Calculated properties

[RPBE on r²SCAN geometries] TaSi2 (space group P6222), K migration by the vacancy mechanism, on Si's site, paired with a vacancy of Si (remark: the same calculation in r2SCAN missed its lab check): activation energy of diffusion at a fixed vacancy concentration = 0.56 eV
[PBEsol on r²SCAN geometries] cubic RuTi (space group Pm-3m, cubic), vacancy-mediated Li diffusion, Ti-site substitutional–vacancy pair, vacancy also on the Ti site (remark: the same calculation in r2SCAN missed its lab check; may not be converged with the cell's size; an upper bound): activation energy of diffusion at a fixed vacancy concentration = 3.22 eV